DFT results

## InGa₅As₄Sb₂ in #156, Zn replacing Ga (site 5 of 5), 1 of 15 replaced
PBEsol results
theoretical E_gap (HOMO-LUMO): 0.000 eV

## In3GaP2As2 in R3m, Sb substituting for P (site 1 of 4), 1 in 12
PBEsol results
remark: doubtful: it relaxed to a cell whose proportions differ from the given one's by over 8%
theoretical E_gap (HOMO-LUMO): 0.000 eV

## MgCd2ZnSe4 in P3m1, Bi substituting for Se (next to 3 Mg and 1 Zn), 1 in 16
HSE06 results
theoretical E_gap (HOMO-LUMO): 0.000 eV
maximum atom-resolved spin moment: 0.375 μB

## In₄P₃Sb in #160, neutral vacant Sb site, 32-atom supercell
HISS results
theoretical E_gap (HOMO-LUMO): 0.000 eV

## Cd₅ZnSe₃Te₃ in #156, Sb replacing Te (site 2 of 3), 1 of 9 replaced
r2SCAN results
theoretical E_gap (HOMO-LUMO): 0.000 eV

## Ga₇P₃As₂Sb₂ in #8
HSE06 results
theoretical E_gap (HOMO-LUMO): 0.177 eV

## SnGe₇Si₄ in #6, neutral vacant Ge site (site 4 of 7), 24-atom supercell
LDA results
theoretical E_gap (HOMO-LUMO): 0.000 eV

## Ag2HgGeSTe3 in Cm, Se substituting for S, 1 in 4
PBEsol results
theoretical E_gap (HOMO-LUMO): 0.000 eV

## kesterite CZTSe in #82
r²SCANh results
theoretical E_gap (HOMO-LUMO): 0.641 eV

## In₄Ga₄As₃Sb₅ in #1
PBEsol results
theoretical E_gap (HOMO-LUMO): 0.000 eV

## titanium disulfide (TiS₂) in #141
LDA results
theoretical E_gap (HOMO-LUMO): 0.000 eV

## In₅AlP₅Sb in #156
HSE06 results
theoretical E_gap (HOMO-LUMO): 0.032 eV